La3Ru2Zn9 (C2/m), neutral Ru-on-La antisite (17-fold site), 28-atom cell; DFT (PBEsol); electronic DOS in a window of about ±0.4 eV centered on the Fermi energy: 0.606 states/eV per atom
La6Ni4N6Sb3P (Amm2); DFT (PBEsol); electronic DOS in a window of about ±0.4 eV centered on the Fermi energy: 0.319 states/eV per atom; mixing enthalpy with respect to I4/mmm La3Ni2N3P2 and I4/mmm La3Ni2N3Sb2: 4.193 meV/atom
TaSe3 (P21/m), Pd substituting for Ta (site 2 of 2), 1 in 8; rVV10; electronic DOS in a window of about ±0.4 eV centered on the Fermi energy: 0.295 states/eV per atom
TaPd5Al (P4/mmm), neutral V_Pd (12-fold site), 28-atom cell; MS1; electronic DOS in a window of about ±0.4 eV centered on the Fermi energy: 0.353 states/eV per atom
ScFe4P2 (P4_2/mnm); HSE06 hybrid DFT; electronic DOS in a window of about ±0.4 eV centered on the Fermi energy: 0.297 states/eV per atom; electron spin polarization in an energy window around E_F: -44.78 %; maximum spin magnetic moment on a single atom: 2.740 μB
La2Pt3SnSi4 (P-4m2), neutral Pt vacancy (5-fold site), 30-atom cell; DFT (PBEsol); electronic DOS in a window of about ±0.4 eV centered on the Fermi energy: 0.339 states/eV per atom
Hf3TiC2N2 (C2/m), neutral V_C (next to 6 Hf), 48-atom cell; DFT (PBEsol); electronic DOS in a window of about ±0.4 eV centered on the Fermi energy: 0.265 states/eV per atom
Mo2CSi (P-6m2), Nb_Mo, 1 in 18; vdW-DF3-opt2; electronic DOS in a window of about ±0.4 eV centered on the Fermi energy: 0.525 states/eV per atom
Ta2NbV3N6 (P-6), neutral V-on-Ta antisite (site 2 of 2), 36-atom cell; HSE06 hybrid DFT; electronic DOS in a window of about ±0.4 eV centered on the Fermi energy: 0.175 states/eV per atom
Sr2Au3Ga4Bi (P-4m2), neutral V_Ga (site 1 of 3), 30-atom cell; HSE12s; electronic DOS in a window of about ±0.4 eV centered on the Fermi energy: 0.385 states/eV per atom
ZrNbTa2Ge2 (P4mm); DFT-LDA; electronic DOS in a window of about ±0.4 eV centered on the Fermi energy: 0.468 states/eV per atom
VPt3Se5Te3 (P3m1), S_Te (site 2 of 3), 1 in 9; r2SCAN+D3(BJ); electronic DOS in a window of about ±0.4 eV centered on the Fermi energy: 0.299 states/eV per atom; electron spin polarization in an energy window around E_F: 43.07 %; net spin magnetic moment per cell: 4.575 μB; maximum spin magnetic moment on a single atom: 1.818 μB
skutterudite NdRu4Sb12; rev-vdW-DF2+U+SOC; electronic DOS in a window of about ±0.4 eV centered on the Fermi energy: 0.482 states/eV per atom; maximum spin magnetic moment on a single atom: 2.894 μB; largest single-atom μ_orb (magnitude): 1.561 μB
CuIn2Sn2 (C2/c), neutral V_Cu, 30-atom cell; DFT (PBEsol); electronic DOS in a window of about ±0.4 eV centered on the Fermi energy: 0.441 states/eV per atom
dititanium carbide (Fd-3m), Y_Ti, 1 in 32; HSE06 hybrid DFT; electronic DOS in a window of about ±0.4 eV centered on the Fermi energy: 0.359 states/eV per atom
Ru5Ir (P-62m); DFT (PBEsol); electronic DOS in a window of about ±0.4 eV centered on the Fermi energy: 0.808 states/eV per atom
paramontroseite VO2 (Pnma), Mn substituting for V, 1 in 8; r2SCAN meta-GGA; electronic DOS in a window of about ±0.4 eV centered on the Fermi energy: 0.357 states/eV per atom; electron spin polarization in an energy window around E_F: 99.48 %; net spin magnetic moment per cell: 10 μB; maximum spin magnetic moment on a single atom: 3.131 μB
VSnGe (P3_212); DFT-LDA; electronic DOS in a window of about ±0.4 eV centered on the Fermi energy: 0.668 states/eV per atom; maximum spin magnetic moment on a single atom: 0.000 μB
Au4In10Bi (P-1), neutral Bi_Au (site 2 of 2), 30-atom cell; HSE06 hybrid DFT; electronic DOS in a window of about ±0.4 eV centered on the Fermi energy: 0.329 states/eV per atom
TiHf4NbC6 (P3m1); optB88-vdW; electronic DOS in a window of about ±0.4 eV centered on the Fermi energy: 0.210 states/eV per atom
Cu2HgGeS2Te2 (Fmm2); HSE03 (remark: doubtful: the average over energy may be far from the value at the Fermi level itself, and can even change the other way); electronic DOS in a window of about ±0.4 eV centered on the Fermi energy: 0.046 states/eV per atom
Sc2Rh3Sn2 (R3m); HSE06 hybrid DFT; electronic DOS in a window of about ±0.4 eV centered on the Fermi energy: 0.295 states/eV per atom
TaMoS3Se (P3m1); HSE06+D3(BJ); electronic DOS in a window of about ±0.4 eV centered on the Fermi energy: 0.293 states/eV per atom
TaNi7 (P-6m2), neutral V_Ni (site 3 of 3), 24-atom cell; HSEsol; electronic DOS in a window of about ±0.4 eV centered on the Fermi energy: 0.699 states/eV per atom
A15 Mo3Si (Pm-3n), Ti substituting for Si, 1 in 8; r2SCAN meta-GGA; electronic DOS in a window of about ±0.4 eV centered on the Fermi energy: 0.497 states/eV per atom
CaPd2GeSi (P4/nmm); DFT (PBEsol); electronic DOS in a window of about ±0.4 eV centered on the Fermi energy: 0.476 states/eV per atom
IrPt2S6 (C2/m), neutral V_Pt, 27-atom cell; HSE06+D3(BJ); electronic DOS in a window of about ±0.4 eV centered on the Fermi energy: 0.259 states/eV per atom
Pd13In3 (Amm2), neutral V_Pd (site 5 of 7), 32-atom cell; GAM; electronic DOS in a window of about ±0.4 eV centered on the Fermi energy: 0.760 states/eV per atom
super-Cmcm indium antimonide, P_Sb (6-fold site), 1 in 12; r2SCAN meta-GGA; electronic DOS in a window of about ±0.4 eV centered on the Fermi energy: 0.383 states/eV per atom
MgLa2Zn3Al4 (P-4m2), neutral Mg_La, 30-atom cell; HSE06 hybrid DFT; electronic DOS in a window of about ±0.4 eV centered on the Fermi energy: 0.295 states/eV per atom
TiCo7 (Fm-3m), neutral Co vacancy (next to 12 Co), 32-atom cell; GAM (remark: doubtful); electronic DOS in a window of about ±0.4 eV centered on the Fermi energy: 1.117 states/eV per atom; electron spin polarization in an energy window around E_F: -78.72 %; net spin magnetic moment per cell: 38.79 μB; maximum spin magnetic moment on a single atom: 1.972 μB
TaNb14Mo (P4/mmm), neutral Mo_Nb (site 4 of 5), 32-atom cell; DFT (PBEsol); electronic DOS in a window of about ±0.4 eV centered on the Fermi energy: 1.286 states/eV per atom